Computed values

Formula	Symmetry	Functional	Remark	Highest phonon wavenumber at q = 0 (without LO–TO splitting) [1/cm]
NiCu2Sn4	C2/m	DFT (PBEsol)	without LO-TO splitting	234
MgZrCoIn	F-43m	optB86b-vdW	without LO-TO splitting	310